r²SCAN gives a substitutional carbon impurity at the oxygen site adjacent to a substitutional tin impurity at the hafnium site (C_O–Sn_Hf) in monoclinic hafnium oxide (-2 charge state, on the oxygen site with 4 hafnium neighbors between 2.14 and 2.25 Å) an O Bader charge (mean of 2 atoms, 2.4 Å from defect centre) of -1.32 e, a q_Bader(O) for one atom 2.5 Å from the defect center of -1.33 e, a q_Bader(Hf) for one atom 2.6 Å from the defect center of 2.51 e, a q_Bader(O) for one atom 2.7 Å from the defect center of -1.31 e, a q_Bader(Hf) for one atom 2.8 Å from the defect center of 2.52 e and a q_Bader(O) for one atom 2.8 Å from the defect center of -1.35 e.
HSE06 ΔSCF on r²SCAN+rVV10 geometries predicts that a surface Si atom (bonded to 3 O and N; 1.9 Å below the surface's top heavy atom; one of 4 alike) of NH2-terminated α-cristobalite SiO2(101) (4.9 NH2/nm²) (remark: its lab check passed, but had no case like this; one of several forms of this termination; the surface is metastable, as it has a lower form) has a Si 2p3/2 core ionization energy (vacuum-level reference, calibrated using one measured peak) of 106.84 eV and a ΔBE(Si 2p3/2) vs. the substrate peak of -0.20 eV.
rev-vdW-DF2 predicts that CH2OH* → CH2* + OH* on Al-terminated γ-TiAl(110) has a C-O bond length in the transition state (breaking bond) of 1.84 Å, a ν_imag of the transition state (magnitude, slab frozen) of 406 cm-1, a net adsorbate charge at the transition state from Bader analysis of -1.32 e and a ΔE_ZPE‡ for the forward reaction of -0.09 eV.
r²SCAN predicts that a substitutional indium impurity at the aluminum site (In_Al) in scandium trialuminide (Pm-3m, cubic) has a q_Bader(In) of -1.01 e, an In site moment, m(In) of 0.0 Bohr magnetons, a relaxation volume of 6.9 Å^3, a closest In-Sc contact of 2.93 Å and a closest In-Al contact of 2.94 Å.
HSE06 on r²SCAN geometries predicts that an O atom (bonded to 2 In and 1 Zn; 3.36 Å from the defect) at an O vacancy (charge +2; the missing O was bonded to 1 In and 2 Ga; nearest metals Ga at 2.4 Å, Zn at 2.7 Å, Ga at 2.7 Å, In at 2.8 Å and Zn at 2.8 Å) in amorphous InGaZnO4 (cooled at 3 K/ps) (remark: such values missed their lab check; a learned potential made the glass) has a ¹⁷O C_Q of 5.21 MHz.
RPBE-D3//r²SCAN+rVV10 predicts that EtOH adsorbed on bare β-Si3N4(0001) (associative (non-dissociative) adsorption at 0.67 nm⁻²) (remark: not checked against measurements; the surface is metastable, as it has a lower form; at best metastable, as a reacted form is lower in r2SCAN+rVV10) has an E_ads (negative for stable adsorption) of -0.34 eV.
PBEsol + Landauer transport gives the fcc Cu Σ11 (113)[1-10] symmetric tilt GB with Co at the boundary (sitting substitutionally on Cu positions, solute excess counted as 4.72 solute atoms per nm²) (remark: the same calculation in r2SCAN missed its lab check on pure metals' clean boundaries; the solute hardly binds there; the solute's site lies off the boundary plane; the functionals differ widely on the added resistance; what a magnetic solute adds depends strongly on the functional; may not be converged) a change in specific resistance relative to the clean grain boundary of 0.286 fΩ m², an area-normalized resistance of 0.351 fΩ m², a 1 − T̄ (T̄ = mean electron transmission probability) of 28.5 % and a specific Landauer conductance (per unit area) of 0.8125 ×10¹⁵ S/m².
DD-PBE0 predicts that a single N-for-O substitution in an amorphous oxide with cation composition In:Ga:Zn = 2:3:1 (O site, d(O–Ga) = 1.86, 2.06 Å and d(O–In) = 2.20, 2.23 Å in the defect-free cell, EF = E_CBM, chemical potentials from ½N2 and ½O2) (remark: a learned potential made the glass; not checked against measurements, and a related check on crystals missed; one site in one model) has an E_form, charge state +1 of 6.25 eV and an E_form, charge state -1 of 2.97 eV.
rev-vdW-DF2//r²SCAN+rVV10 gives the reaction H2O(g) → O(surface) + H2(g) on bare Ru(10-10) following oxygen adsorption, 6.5 × 10¹⁴ cm⁻² O added (0.92 nm^2 surface supercell) (remark: r2SCAN+rVV10 missed its lab check; r2SCAN+rVV10's magnetism here may be an artefact) a mean reaction energy between zero coverage and this coverage of -0.38 eV.
PBE0-D3(BJ) on r²SCAN+rVV10 geometries gives one HCl molecule in amorphous porous organosilicate (SiCOH) with a 2:3 molar ratio of methyl groups to silicon (Si27C18O45H54 structural model) (deepest energy well in a single cell, centered 2.74 Å from the closest atom of the undisturbed matrix, with a closest contact of 1.79 Å between H and O) (remark: not checked against measurements; the glass is a bond-switching model) a dissolution energy (referenced to the free gas, negative if favorable) of -0.43 eV.
harmonic transition-state theory on rev-vdW-DF2 gives the dissociation of adsorbed COH into adsorbed CO and H on Ni(111) (remark: this method missed its lab check on barriers) a log10 of the forward rate constant in s⁻¹ at 200 °C of 4.2, a log10 of the forward rate constant in s⁻¹ at 300 °C of 5.7, a log10 of the forward rate constant in s⁻¹ at 400 °C of 6.8 and a base-10 logarithm of the per-site reverse rate constant in s⁻¹ at 300 °C and unit coverages of -3.8.
harmonic transition-state theory on optB88-vdW//rev-vdW-DF2 predicts that the surface reaction MoCl5_ads → MoCl4_ads + Cl_ads on Mo(110) with 3.6 × 10¹⁴ cm⁻² of preadsorbed C2H5 (cell cross-section 1.12 nm^2) (remark: the same calculation in rev-vdW-DF2 missed its lab check on clean surfaces' barriers; the layer rearranges into a higher form than its reference, and a lower one may exist; it may split as it lands; only an estimate, as no saddle converged; may be too fast, as any rise to the separated fragments isn't counted; further bonds break past the saddle) has a log10 of the forward rate constant in s⁻¹ at 200 °C of 9.9, a log10 of the forward rate constant in s⁻¹ at 300 °C of 10.4 and a log10 of the forward rate constant in s⁻¹ at 400 °C of 10.7.
LDA on r²SCAN+rVV10 geometries predicts that a shorted capacitor of monoclinic (P21/c) ZrO2 (001) between Si-ended CoSi2(001) electrodes (8 cation planes thick, clamped to the polar phase's lattice, twofold axis a along the polar phase's long axis, fluorite-type CoSi2 strained to fit the film, abrupt single-domain model) (remark: the same calculation in HSE06 missed its lab check) has a ΦBn averaged over both interfaces of 0.43 eV and a mean VBO of the two electrode interfaces (EF − EV) of 3.22 eV.
ωB97X-D3(BJ) predicts that gaseous SeHPh⁺ (doublet, cation of: hydrido(phenyl)selenium) has a Se–H interatomic distance (central atom to ligand) of 1.471 Å, a Se–C interatomic distance (central atom to ligand) of 1.827 Å and a C-Se-H bond angle of 97 °.
a collision-limit estimate on CCSD(T)//PBE0-D3(BJ) gives the gas-phase reaction AlMe2Cl(OMe2) → AlMe2Cl + Me2O (remark: not checked against measurements) an upper-bound log10 k(p→∞) at 200 °C, with k in s⁻¹ of 7.3, an upper-bound log10 k(p→∞) at 300 °C, with k in s⁻¹ of 9.2 and an upper-bound log10 k(p→∞) at 400 °C, with k in s⁻¹ of 10.5.
rev-vdW-DF2 gives the reaction cyclo[CH2CH2CH2CH2CHCH]* → cyclo[CH2CH2CH2CHCHCH]* + H* on Si-terminated TiSi(210) (axes b < c < a) (remark: this method missed its lab check) an activation barrier relative to the adsorbed reactant of 0.63 eV and an apparent activation energy relative to the gas-phase reactant of -0.19 eV.
r²SCAN+rVV10 gives a cluster of 4 Co atoms on Si(111) with each top Si atom bonded to one CH3 (lowest-energy structure lying parallel to the surface) (remark: may include a change of the surface itself; an atom lies within the surface; the flat form isn't level) a closest Co···Co contact within the cluster of 2.56 Å, a d_min(H_surf) of 1.77 Å, a Σm_Hirshfeld over the cluster atoms (spin only) of 2.9 Bohr magnetons and an E_adh (vs. isolated cluster at its as-adsorbed geometry, positive if bound) of 7.39 eV.
ωB97M-V//ωB97X-D3(BJ) gives the gas-phase dissociation TiCl(OMe) → TiCl + OCH3 (remark: not checked against measurements; unsure, as CCSD(T) disagrees) a bond strength (BDE, 0 K) of 4.74 eV.
RPBE ΔSCF on r²SCAN+rVV10 geometries predicts that a Ti atom (bonded to 4 N) of gaseous tetrakis(ethylmethylamido)titanium (Ti(NEtMe)4) (isolated molecule) (remark: its calibration, in a metal, may not carry over; less sure for a transition metal in a compound) has a Ti 2p3/2 core ionization energy (vacuum-level reference, calibrated using one measured peak) of 460.27 eV.
harmonic transition-state theory on optB88-vdW//rev-vdW-DF2 predicts that Al(Me-amd)(CH3)(a) → Al(CH3)(a) + Me-amd(a) over CoAl(110) with Al/Co termination (Me-amd: N,N'-dimethylacetamidinate) (remark: the same calculation in rev-vdW-DF2 missed its lab check on barriers) has a log10 of the forward rate constant in s⁻¹ at 200 °C of 9.2, a log10 of the forward rate constant in s⁻¹ at 300 °C of 9.5, a log10 of the forward rate constant in s⁻¹ at 400 °C of 9.8 and a base-10 logarithm of the per-site reverse rate constant in s⁻¹ at 300 °C and unit coverages of 8.7.
optB88-vdW//r²SCAN+rVV10 predicts that tetrakis(dimethylamido)hafnium adsorbed on a full inhibitor layer of acetic acid (bound by AcOH + OH* → C2H3O2* + H2O; 4.5 per nm²), less one molecule per cell, on hydroxylated (-111) surface of monoclinic ZrO2, with 4.5 bridging OH groups per nm² (simulation cell cross-section 1.33 nm²) (remark: not checked against measurements) has a molecular adsorption energy, E(surface + molecule) − E(surface) − E(molecule) of -1.24 eV.
r²SCAN+rVV10 predicts that the reaction 1/2 N2(g) → N(surface) on initially bare Al(111), after adsorbing 3.6 N per nm² (0.83 nm² cell) (remark: this method missed its lab check; a rebuilt layer, which a real surface needn't reach) has a mean reaction energy between zero coverage and this coverage of -1.70 eV and a mean ΔE_rxn from 1.2 nm⁻² up to this coverage of -1.85 eV.
PBE0-D3(BJ)/SMD//B3LYP-D4 predicts that water-induced Si–O bond scission of Si(OH)F2-OH in aqueous medium (associative mechanism in pure water, 3 extra explicit H2O, alternative to the lowest-energy path found) (remark: this method missed its lab check; the vibrations don't confirm a saddle) has a Δ‡G at 25 °C (greatest increase from the reactants or any preceding local minimum) of 67.4 kJ mol⁻¹.
r²SCAN + Boltzmann transport with a constant relaxation time predicts that Mo3CoB3 (Cmcm, orthorhombic) (crystal structure from r²SCAN, cell edges a, b, c in order of increasing length) (remark: this method missed its lab check on Hall coefficients for a constant mean free path; a component's sign depends on the scattering that is assumed) has a normal Hall coefficient at 295 K (low field along a, negative for n-type conduction) of 4.12 ×10⁻¹⁰ m³/C, an initial slope dρ_H/dB of the ordinary Hall resistivity for B ∥ b at 295 K (negative if electron-like) of -0.808 ×10⁻¹⁰ m³/C, an ordinary part of the weak-field Hall coefficient at 295 K for H//c (RH < 0 if electron-like) of -5.43 ×10⁻¹⁰ m³/C and a direction-averaged initial slope dρ_H/dB of the ordinary Hall resistivity at 295 K (negative if electron-like) of -0.704 ×10⁻¹⁰ m³/C.
RPBE gives the asymmetric 43.2° grain boundary (5 -8 4)/(-10 -2 1) (Σ35) in L12 Al3Lu (remark: not checked against measurements) an EGB of 0.79 J/m².
r²SCAN on r²SCAN+rVV10 geometries gives substitutional Y on the Hf site with a paired O vacancy at the 180° domain boundary on the (100) plane in polar Pca2₁ HfO2 (with the tetragonal pattern reversed and the polar layers in register, charge +1, defect at (0, 0, 0) and (-0.25, -0.25, 0.25) of the non-polar parent's cell, 3-fold O site, one defect per 51 Å² of wall) (remark: not checked against measurements; the wall slides freely from some places; the wall is held partway through a step, so it depends on the defects' spacing; uncorrected for its images' field, which can attract the wall) a trapping energy of the defect at the domain wall, positive if attractive of 1.173 eV.
detailed balance with unit sticking on optB88-vdW//rev-vdW-DF2 predicts that NiCl2 adsorbed on Ni/Si-terminated NiSi(111) (remark: the same calculation in rev-vdW-DF2 missed its lab check on binding energies) has a base-10 logarithm of the desorption rate constant in s⁻¹ at 200 °C of -25.1, a base-10 logarithm of the desorption rate constant in s⁻¹ at 300 °C of -17.8 and a base-10 logarithm of the desorption rate constant in s⁻¹ at 400 °C of -12.7.
ωB97M-V//ωB97X-D3(BJ) gives the gas-phase reaction Si(CH3)3(OCH3) + Si(NH2)4 → Si(CH3)3(NHSi(NH2)3) + CH3OH (second reactant: a molecular model of an amino group; surface modeled: silicon nitride) an Eckart transmission coefficient for the highest-energy transition state at 100 °C of 1, an Eckart transmission coefficient for the highest-energy transition state at 200 °C of 1, an Eckart transmission coefficient for the highest-energy transition state at 300 °C of 1 and an Eckart transmission coefficient for the highest-energy transition state at 400 °C of 1.
scalar-relativistic LDA gives an isolated pair of neutral P and Rh atoms (lowest electronic state found, relative to the separate atoms) (remark: not checked against measurements) an energy relative to the separated atoms at R = 1.1 Å of 55.82 eV, an energy relative to the separated atoms at R = 1.2 Å of 32.03 eV, an energy relative to the separated atoms at R = 1.3 Å of 17.08 eV, an energy relative to the separated atoms at R = 1.4 Å of 7.743 eV, an energy relative to the separated atoms at R = 1.5 Å of 1.938 eV and an energy relative to the separated atoms at R = 1.6 Å of -1.605 eV.
r²SCAN predicts that a substitutional aluminum impurity at the cobalt site (Al_Co) in cobalt disilicide (Fm-3m, cubic) has a q_Bader(Al) of 1.87 e, an Al site moment, m(Al) of 0.0 Bohr magnetons, a relaxation volume of 10.4 Å^3 and a closest Al-Si contact of 2.48 Å.
CCSD(T)//ωB97X-D3(BJ) predicts that the gas-phase ion-pair formation e⁻ + GaMe3(NH3) → GaMe2(NH3)⁺ + CH3⁻ + e⁻ (remark: not checked against measurements) has a thermodynamic threshold (T = 0 K) of 8.25 eV.
transition-state theory on r²SCAN+rVV10 predicts that the ligand transfer F* + TiCl4 → Cl* + TiFCl3, which hands Cl to a top Zr atom (originally bonded to 6 F) on β-phase ZrF4(100) (1.54 nm^2 surface supercell) (remark: this method missed its lab check on barriers; a higher saddle may lie on the way; a lower path may exist; the products lie above the transition state; the saddle may be that of another motion) has a log10 r (r in s⁻¹ per free site) from the gas phase at 1 Torr, 250 °C of 4.3, a log10 r (r in s⁻¹ per free site) from the gas phase at 1 Torr, 350 °C of 3.6, a log10 of the rate constant (s⁻¹) from the adsorbed state at 150 °C of 7.7, a log10 of the rate constant (s⁻¹) from the adsorbed state at 250 °C of 8.7 and a log10 of the rate constant (s⁻¹) from the adsorbed state at 350 °C of 9.4.